Computed values

## CaSn2Te3 (space group P-3m1), (11-20) surface, 6.7 Å film
SOGGA results
calculated minimum direct band gap: 0.313 eV

## MoNb₂Ta₂P₅ (space group P6̄m2), Pb(Ta), 1 out of 6
r2SCAN-L results
density of states within about 0.4 eV of the Fermi energy: 0.365 states/eV per atom

## Ca3Pd2Ga3Ge (space group P-62m)
PET-OMAD-S (machine-learned potential) results
elastic constant C44: 36.18 GPa
VRH Poisson's ratio: 0.306
polycrystalline longitudinal sound velocity: 4.176 km s⁻¹
S-wave velocity of the polycrystalline material: 2.208 km s⁻¹
Debye temperature ΘD from the average sound velocity: 271.2 K

## MoW₄Nb (space group P3m1)
DFT (PBEsol) results
density of states within about 0.2 eV of the Fermi energy: 0.401 states/eV per atom
GH: 134.5 GPa
E_Hill: 349.8 GPa
elastic constant C11: 463.6 GPa
elastic constant C12: 200.1 GPa
elastic constant C13: 211.8 GPa

## W₂Nb₂S₅Te₃ (space group P3m1), S(Te)⁰ (site 2 of 3), 36 atoms per supercell
optB88-vdW results
density of states within about 0.4 eV of the Fermi energy: 0.454 states/eV per atom

## CeSrN₂(112̄0) (space group R3̄m), 10.8 Å thick film
TASK results
remark: doubtful
calculated energy band gap: 1.50 eV

## AsSeCl, Se(Cl)⁰ in a sheet, 36-atom supercell, referenced to the pure elements
SevenNet-0+D3(BJ) (machine-learned potential) results
remark: doubtful: it relaxed to a cell whose proportions differ from the given one's by over 8%
defect formation enthalpy ΔHf: 0.82 eV

## Au₅MgSr (space group I4̄m2), Pb(Mg), 1 out of 4
r2SCAN+rVV10 results
density of states within about 0.4 eV of the Fermi energy: 0.312 states/eV per atom